Computed values

Rb2HOBr (No. 11), (010) surface, 6.6 Å thick film by HSE06 hybrid DFT => electron affinity 1.21 eV
Cs2Al2P2S (No. 12), (010) surface, 5.9 Å thick film by WC => electron affinity 2.27 eV
TiO2 (titania) (No. 62), (001) surface, 4.5 Å thick film by r2SCAN meta-GGA => electron affinity 4.10 eV; vs experiment: TiO2 (rutile, P42/mnm): electron affinity = 3.9 eV (approximate)
NaO (disodium peroxide) (No. 64), (110) surface, 6.4 Å thick film by N12-SX => electron affinity 1.08 eV
zircon scandium orthovanadate, (110) surface, 12.0 Å thick film by vdW-DF3-opt2 => electron affinity 5.38 eV
Sr3CoC3N3 (P63/m), (0001) surface, 10.7 Å film by GGA-PBEsol => electron affinity 1.99 eV
In2VO5 (No. 63), (001) surface, 15.4 Å thick film by r2SCAN meta-GGA => electron affinity 5.18 eV
CsRbTlBi (Imm2), (010) surface, 15.7 Å film by HISS => electron affinity 1.99 eV
GdSI, Cl substituting for S in a sheet, 1 in 12 by HISS => electron affinity 3.72 eV
Pb2Sn2HgS5 (Cm), (010) surface, 8.3 Å film by HISS+SOC => electron affinity 3.37 eV
Rb2NaZrOF5 (No. 107), (100) surface, 6.1 Å thick film by r2SCAN meta-GGA => electron affinity 1.30 eV
Sr2CaP4 (No. 43), (010) surface, 12.8 Å thick film by SCAN => electron affinity 2.23 eV
HgBiAs (P3m1), (11-20) surface, 10.2 Å film by HSE06 hybrid DFT (remark: doubtful: this k-mesh is coarse for a metal) => electron affinity 3.75 eV
MgHf2O5 (No. 63), (001) surface, 15.5 Å thick film by optB88-vdW => electron affinity 1.65 eV
SrAsH (No. 11), (110) surface, 15.8 Å thick film by r2SCAN meta-GGA => electron affinity 2.66 eV
Ga3PAs2 (Cmc21), (010) surface, 10.2 Å film by r2SCAN meta-GGA => electron affinity 3.80 eV
HfGeO4 (P4/nbm), (100) surface, 10.2 Å film by r2SCAN meta-GGA => electron affinity 3.60 eV
P4N6O (Pnnm), (010) surface, 10.3 Å film by r2SCAN meta-GGA => electron affinity 4.12 eV
MgPb2SSe2 (Imm2), (010) surface, 5.9 Å film by r2SCAN meta-GGA => electron affinity 3.04 eV
tetragonal double perovskite strontium zinc tungstate, (100) surface, 8.3 Å thick film by r²SCAN+D3(BJ)-ATM => electron affinity 3.12 eV
Li2O (lithia) (No. 136), (001) surface, 18.4 Å thick film by rev-vdW-DF2 => electron affinity 2.07 eV
Cs6AlSb3 (No. 11), (010) surface, 12.9 Å thick film by BEEF-vdW => electron affinity 2.47 eV
AgSeO3 (P-1), sheet, 1 layer by HSE06+D3(BJ) (remark: doubtful: this k-mesh is coarse for a metal) => electron affinity 6.15 eV
ordered PbSe0.4Te0.6 (No. 139), (100) surface, 8.9 Å thick film by mBEEF => electron affinity 3.92 eV